Computed values

Task: estimate the DD-r2SCAN result for a Sc-on-La substitution (ScLa) in hexagonal lanthanum oxide [P-3m1, No. 164] (spin magnetic moments of 0 and 1 μB in charge states 0 and -1, respectively) (remark: the host itself traps this carrier about as well).
Answer: (0/1-) acceptor level above the valence band 5.40 eV and (0/1-) acceptor level below the conduction band 0.63 eV

Q: What does DD-r2SCAN give for W on Hf's site next to a vacancy of O in HfZrO4 [Pc] (an ordered alloy, in its lowest form at each charge) (remark: the spin is unsure; its two charges lie on unlike sites or axes; not checked against measurements)?
A: The (3+/2+) triple donor level above the valence band is 3.58 eV, the pressure coefficient of the (+3/+2) transition level relative to the valence band maximum is -20 meV/GPa and the d(E_C − E_T)/dp, +3/+2 level is 34 meV/GPa.

Task: estimate the DFT-r2SCAN result for Ti on Si's site next to a vacancy of N in beta-Si3N4 [P63/m] (on the N site with 3 Si neighbours at a mean 1.74 Å, net spin 0 μB at charge -1 and 1 μB at charge -2, in a metastable form at charge -1) (remark: this method missed its lab check).
Answer: (1-/2-) double acceptor level above the valence band 3.24 eV and (1-/2-) double acceptor level below the conduction band 1.75 eV

Q: What does DFT-r2SCAN give for a B-on-Si substitution (BSi) in zircon-type hafnium silicate (spin magnetic moments of 1 and 0 μB in charge states 0 and -1, respectively) (remark: this method missed its lab check)?
A: The (0/1-) acceptor level above the valence band is 0.53 eV and the (0/1-) acceptor level below the conduction band is 5.47 eV.

Q: What does r2SCAN+rVV10 with HSE06 band edges give for interstitial B in galena (PbS) [Fm-3m] (remark: a lower state may be missing; spin-orbit coupling matters here, and is left out; this method missed its lab check)?
A: The (3+/1+) transition level above the valence band is 0.69 eV and the (3+/1+) transition level below the conduction band is 0.12 eV.

Task: estimate the DFT-HSE06 result for Ni_W–H_ad complex in free-standing monolayer 2H-WS2 (remark: such values missed their lab check).
Answer: (1+/0) donor level above the valence band 0.50 eV, (1+/0) donor level below the conduction band 1.86 eV, (+1/0) charge transition level relative to the vacuum level -5.61 eV, (0/1-) acceptor level above the valence band 1.51 eV, (0/1-) acceptor level below the conduction band 0.86 eV and (0/-1) charge transition level relative to the vacuum level -4.61 eV

Q: What does DFT-HSE06 give for a Pt-on-W substitution (PtW) in tungsten trioxide (WO3) [P21/c, No. 14] (remark: spin-orbit coupling matters here, and is left out; a charge may not be stable; less sure for a partly filled d or f shell; the host's gap is unsure)?
A: The (1+/0) donor level above the valence band is 0.86 eV and the (1+/0) donor level below the conduction band is 2.30 eV.

Task: estimate the G0W0@r2SCAN + r2SCAN relaxation energies result for a B-on-O substitution (BO) in ordered inverse spinel zinc orthostannate [P4122, No. 91] (occupying Wyckoff position 8d, a site with 2 Zn and 2 Sn contacts averaging 2.11 Å) (remark: a lower state may be missing; an unsure finite-size correction; the host's gap may be too narrow; the carriers probably lie mostly on the host's atoms; not converged with the cell's size; not checked against measurements).
Answer: (5+/3+) transition level above the valence band 1.65 eV

Q: What does DFT-HSE06 give for a vanadium-on-Zr substitution in monoclinic zirconia (spin magnetic moments of 1 and 0 μB in charge states +2 and +1, respectively) (remark: the same atoms are lower as another defect; the host itself traps this carrier about as well)?
A: The (2+/1+) double donor level above the valence band is 0.43 eV and the (2+/1+) double donor level below the conduction band is 4.86 eV.

Task: estimate the r2SCAN+rVV10 on r2SCAN geometries result for a single Mn impurity atom in fluorosilicate glass (FSG) (SiOF) with 7% F (mean over the most stable site of each cell) (remark: not checked against measurements; the glass is a bond-switching model).
Answer: (2+/1+) double donor level above the valence band 3.08 eV and (1+/0) donor level above the valence band 3.43 eV

Task: estimate the HISS result for a Mg-on-Cu substitution (MgCu) in cuprous oxide (Cu2O) [Pn-3m, No. 224] (spin magnetic moments of 0 and 1 μB in charge states +1 and 0, respectively) (remark: it has rearranged away from the named sites; this method missed its lab check).
Answer: (1+/0) donor level above the valence band 2.14 eV and (1+/0) donor level below the conduction band 0.71 eV

Q: What does DFT-HSE06 give for Au in an interstitial position (Au_{i}) in LiNbO3-type lithium tantalate (remark: a lower state may be missing; spin-orbit coupling matters here, and is left out; a less sure level; less sure for a partly filled d or f shell; an unsure finite-size correction; a charge may not be stable; the host's gap is unsure; the guest may have taken a host atom's site; this method missed its lab check)?
A: The (5+/4+) transition level above the valence band is 1.75 eV and the (5+/4+) transition level below the conduction band is 3.67 eV.

Task: estimate the DD-r2SCAN result for the Be-O pair (Be_{Si}–O_{i}) in 4H-silicon carbide (global-minimum configuration found for each charge state) (remark: its two charges lie on unlike sites or axes; not checked against measurements).
Answer: (1-/2-) double acceptor level above the valence band 2.06 eV, pressure coefficient of the (-1/-2) transition level relative to the valence band maximum -3 meV/GPa and d(E_C − E_T)/dp, -1/-2 level 6 meV/GPa

Task: estimate the r2SCAN with HSE06 band edges + a polaron self-interaction correction result for a Pb-on-Y substitution (PbY) in trigonal yttrium oxyfluoride (remark: spin-orbit coupling matters here, and is left out; may be too deep; a charge may not be stable; the host's gap may be too narrow; this method missed its lab check).
Answer: (0/1-) acceptor level above the valence band 2.48 eV and (0/1-) acceptor level below the conduction band 4.16 eV

Q: What does DD-r2SCAN give for the Ge-O pair (Ge_{Al}–O_{i}) in corundum (alumina) (global-minimum configuration found for each charge state) (remark: the pair may not be bound; not checked against measurements)?
A: The (1+/1-) transition level above the valence band is 4.83 eV, the pressure coefficient of the (+1/-1) transition level relative to the valence band maximum is 3 meV/GPa and the d(E_C − E_T)/dp, +1/-1 level is 47 meV/GPa.

Q: What does DFT-HSE06 give for Al on Ge's site next to N on Ge's site in diamond-cubic Ge [Fd-3m] (in its lowest form at each charge)?
A: The (0/2-) transition level above the valence band is 0.50 eV, the pressure coefficient of the (0/-2) transition level relative to the valence band maximum is 26 meV/GPa and the d(E_C − E_T)/dp, 0/-2 level is 25 meV/GPa.

Task: estimate the r2SCAN with HSE06 band edges result for an As-on-La substitution (AsLa) in rhombohedral lanthanum aluminate (remark: r2SCAN misplaces the host's 4f levels; the host's gap may be too narrow).
Answer: (2+/0) transition level above the valence band 0.83 eV, (2+/0) transition level below the conduction band 4.48 eV, (0/1-) acceptor level above the valence band 3.97 eV, (0/1-) acceptor level below the conduction band 1.35 eV, (1-/2-) double acceptor level above the valence band 4.55 eV and (1-/2-) double acceptor level below the conduction band 0.77 eV

Task: estimate the dielectric-dependent range-separated hybrid r2SCAN result for Bi_Mo point defect in suspended monolayer 2H-MoSe2 (remark: the defect holds the carrier little better than the perfect sheet does; a charge is only barely stable; such values missed their lab check).
Answer: (1-/2-) double acceptor level above the valence band 2.31 eV, (1-/2-) double acceptor level below the conduction band 0.13 eV and (-1/-2) charge transition level relative to the vacuum level -3.68 eV

Q: What does HISS give for the Li-S pair (LiGa–SN) in wurtzite gallium nitride (spin magnetic moments of 2 and 1 μB in charge states +1 and 0, respectively) (remark: this method missed its lab check)?
A: The (1+/0) donor level above the valence band is 0.73 eV and the (1+/0) donor level below the conduction band is 3.33 eV.

Task: estimate the DFT-HSE06 result for a Mo-on-Mg substitution (MoMg) in MgZn7Se8 [F-43m, No. 216] (chemically ordered alloy) (remark: less sure for a partly filled d or f shell; the host's gap may be too narrow).
Answer: (2+/1+) double donor level above the valence band 0.95 eV and (2+/1+) double donor level below the conduction band 1.54 eV

Task: estimate the r2SCAN+rVV10 with HSE06 band edges result for Mn in an interstitial position (Mn_{i}) in rhombohedral molybdenum disulfide (remark: a lower state may be missing; less sure for a partly filled d or f shell; a charge may not be stable).
Answer: (1+/1-) transition level above the valence band 1.36 eV and (1+/1-) transition level below the conduction band 0.07 eV

Task: estimate the DFT-HSE06 result for a Nb-on-Bi substitution (NbBi) in BiSbTe3 [P2/m, No. 10] (chemically ordered alloy) (remark: an unsure finite-size correction; spin-orbit coupling matters here, and is left out; less sure for a partly filled d or f shell; a charge may not be stable; this method missed its lab check).
Answer: (2+/1+) double donor level above the valence band 0.13 eV, (2+/1+) double donor level below the conduction band 0.50 eV, (1+/0) donor level above the valence band 0.27 eV, (1+/0) donor level below the conduction band 0.36 eV, (0/1-) acceptor level above the valence band 0.52 eV and (0/1-) acceptor level below the conduction band 0.11 eV

Task: estimate the r2SCAN with HSE06 band edges result for interstitial Pt in Al7BN8 [Cm] (an ordered alloy) (remark: a lower state may be missing; spin-orbit coupling matters here, and is left out; less sure for a partly filled d or f shell; an unsure finite-size correction; the host's gap may be too narrow).
Answer: (4+/2+) transition level above the valence band 0.53 eV and (4+/2+) transition level below the conduction band 4.56 eV

Task: estimate the DFT-r2SCAN result for Sr on Hf's site in HfO2 [Pca21] (net spin 0 μB at charge 0 and 1 μB at charge -1) (remark: one charge is never the lowest (negative U); this method missed its lab check).
Answer: (0/1-) acceptor level above the valence band 0.28 eV and (0/1-) acceptor level below the conduction band 4.66 eV